Computed values

Task: estimate the r2SCAN result for Sc2Ni3CuSi4 in P-4m2.
Answer: rigidity modulus 63.3 GPa, elastic modulus (E) 167 GPa, Poisson's ratio (μ) 0.32, theoretical density 5.32 g/cc, bulk modulus 153 GPa and universal anisotropic index 0.59

Task: estimate the r²SCAN+U result for Ca2TiTaO6 in C2/m.
Answer: rigidity modulus 78.0 GPa, elastic modulus (E) 204 GPa, Poisson's ratio (μ) 0.31, theoretical density 5.62 g/cc, bulk modulus 174 GPa and universal anisotropic index 0.71

Task: estimate the r2SCAN result for YNiPtGa in P63mc.
Answer: rigidity modulus 42.4 GPa, elastic modulus (E) 113 GPa, Poisson's ratio (μ) 0.33, theoretical density 9.75 g/cc, bulk modulus 107 GPa and universal anisotropic index 0.15

Q: What does r2SCAN give for CaCuLaPd in No. 38?
A: The rigidity modulus is 19.4 GPa, the elastic modulus (E) is 51.8 GPa, the Poisson's ratio (μ) is 0.34, the theoretical density is 5.91 g/cc, the bulk modulus is 52.2 GPa and the universal anisotropic index is 0.26.